Computed values

monoclinic MgCd3Hg4Te8 in No. 6, bismuth dopant on a mercury site (site 1 of 4), 1/8 substitution
functional: r2SCAN+rVV10
remark: doubtful: it includes the strain energy of another functional's geometry
substitution energy: 1.29 eV

cubic LaYRuPd in No. 216, (110) facet, 7.4 Å thick film
functional: DFT (r2SCAN)
density of states N(E) averaged over approximately E_F ± 0.2 eV: 0.550 states/eV per atom

LaCu2BiO2Se2 in P4mm, Sb substituting for Se (site 2 of 2), 1 in 8
functional: hybrid DFT (HSE06)
remark: doubtful
net spin magnetization integrated over the cell: 1 μ_B

trigonal SrInAlGe2 in No. 156, thallium dopant on an aluminum site, 1/9 substitution
functional: DFT-PBEsol
substitution energy: 0.55 eV

orthorhombic TlPS3 in No. 71, (110) facet, 10.2 Å thick film
functional: optB88-vdW
CBM depth below vacuum: 3.99 eV

rhombohedral Pd3S2 in No. 155, (10-11) facet, 8.7 Å thick film
functional: DFT (r2SCAN)
surface energy: 0.61 J/m2

monoclinic Sc3NiZn2 in No. 12, palladium dopant on a nickel site, 1/4 substitution
functional: hybrid DFT (HSE06)
density of states N(E) averaged over approximately E_F ± 0.4 eV: 0.516 states/eV per atom

AlB2-type TiB2 in P6/mmm, Al substituting for Ti, 1 in 8
functional: DFT-PBEsol
substitution energy: 3.57 eV

Zr2N2Te in P63/mmc, As substituting for Te, 1 in 6
functional: DFT (r2SCAN)
density of states N(E) averaged over approximately E_F ± 0.4 eV: 0.108 states/eV per atom

rhombohedral Na2UI6 in No. 148, two-dimensional structure, 2 layers thick
functional: LDA+U
largest local spin magnetic moment μ_spin: 2.012 μ_B

rhombohedral MgLa2VO6 in No. 148, (11-20) facet, 8.3 Å thick film
functional: hybrid DFT (HSE06)
remark: doubtful: the result may have an error that comes from the set-up or the analysis
largest local spin magnetic moment μ_spin: 0.810 μ_B

Ca2Ag in I4/mmm, Mg substituting for Ag, 1 in 9
functional: DFT (r2SCAN)
lattice parameter a: 3.744 angstrom
lattice parameter c: 13.39 angstrom
average bond length at the dopant site (8 nearest neighbors): 3.301 angstrom
relative change in volume per atom: 1.645 %

orthorhombic YIrGe in No. 62, neutral iridium-site vacancy, 24-atom host supercell, chemical potentials taken from the elemental phases
functional: PET-OMat-S (machine-learned potential)
formation energy E_f: 1.93 eV

orthorhombic SrAg2GeS4 in No. 31, (110) facet, 10.6 Å thick film
functional: TM
valence band maximum below the vacuum level: 5.04 eV

orthorhombic CsRbNiBi2 in No. 63
functional: PET-OMat-S+D3(BJ) (machine-learned potential)
V/N: 35.7 A^3/atom

tetragonal Co4ZnGa3 in No. 123
functional: DFT (r2SCAN)
V/N: 11.5 A^3/atom